DFT results

HfMoN2 (P-6m2), (11-20) surface, 6.0 Å film; GGA-PBE; density of states within about 0.2 eV of the Fermi level 0.893 states/eV per atom
α-SnO, two-dimensional crystal, 2 layers; r2SCAN+D3(BJ); mean distance to the nearest neighbour 2.222 Å; height between the outermost atoms 7.200 Å; mean spacing of the layers 4.862 Å
CaCu5 (P6/mmm), Ta substituting for Ca, 25% Ta; r²SCAN; lattice constant a 4.959 Å; lattice constant c 4.029 Å; mean distance from the doped site to its 18 nearest neighbours 3.021 Å; change in volume per atom -3.413 %
GeBi₂Te₄ (R3m); MS2 (remark: doubtful); mean electron effective mass 0.12 electron masses
WSeTe (P6₃mc), two-dimensional crystal, 2 layers; PBE+D3(BJ); cleavage energy 0.68 J/m²
NiPt₂CoSi₄ (Pm), neutral antisite cobalt on the platinum sublattice (Co_Pt) (next to 2 Co, 2 Pt and 6 Si), 32-atom cell, from the pure elements; r²SCAN; formation energy 0.68 eV
α-Al₂S₃, neutral sulfur vacancy defect (Vac_S) (site 2 of 3), 30-atom cell, Al-rich; GGA-PBE; formation energy 1.04 eV
SnGe (Fmmm), under +3% of biaxial strain in the (001) plane; GGA-PBE; density of states within about 0.4 eV of the Fermi level 0.468 states/eV per atom
SiO₂, (0001)-oriented slab, about 7 Å thick, with Se for the outermost O; r²SCAN; ionization potential 6.74 eV
Mg₄Ge₂SnSiN₈ (P1); MACE-MPA-0 (machine-learned potential); volume 12.4 Å³ per atom
PtPdTe4 (P21/c), neutral Te vacancy (next to 2 Pd, 1 Pt and 1 Te), 24-atom cell, from the pure elements; GGA-PBEsol (remark: doubtful); formation energy 1.75 eV
KHg2 (Imma); GGA-PBEsol; formation energy -0.27 eV per atom [experiment: formation enthalpy -18.5 kcal/mol (orthorhombic, 298 K)]
PbSe (Cmcm), two-dimensional crystal, 4 layers; rev-vdW-DF2; electron affinity 3.72 eV [experiment: PbSe (Fm-3m): electron affinity 4.2 eV]
CsY, (10-10) film, about 8 Å thick, with Na for the outermost Cs; GGA-PBEsol; density of states within about 0.2 eV of the Fermi level 1.547 states/eV per atom
Ti₂CN (Pmmn); GGA-PBEsol; formation energy -1.46 eV per atom
Al₃PAsSb (Cm); PET-OMAD-S+D3(BJ) (machine-learned potential); formation energy -0.28 eV per atom